Simulation summary

diamond cubic Si (space group Fd-3m), Fe on Si's site, charge -1, spin 5/2, about Td symmetry, nucleus: Si with 4 Si at 2.34 to 2.36 Å, 3.86 Å from the atom with the most spin, mean of 12 alike
functional: hybrid DFT (HSE06)
remark: the isotropic part lacks core polarization
isotropic ²⁹Si hyperfine coupling a: -3.63 MHz
axial ²⁹Si hyperfine coupling b (A∥ = a + 2b): -0.67 MHz